Formula, Space group, Theory, Result
Ca₂NiPd, No. 225, r2SCAN+rVV10, density ρ 5.02 g/cm^3; energy relative to the most stable decomposition products 174 meV atom⁻¹; cohesive energy 3.68 eV/atom; total density of states (TDOS) at EF 0.37 per eV per atom
"stack of osmium substrate, Co₄ film and Ag₁ capping layer at a strain of −2.5%", -, DFT (PBEsol), strain energy E_strain of the magnet/cap stack 2.24 J m-2
CuSe₃Br, No. 53, HSE06+D3, magnetic moment 0.00 Bohr magnetons per atom
Ti₂Sn, No. 194, DFT (r2SCAN), ΔHf -0.37 eV/atom